Computed values

Within r2SCAN, ordered Cd0.125Hg0.875S0.625Se0.375 in P3m1 is found to have a theoretical band gap of 0.00 eV.
C16H24Cl4CuN2 in C2 was studied in r2SCAN, where its net moment equals 0.02 μB per atom.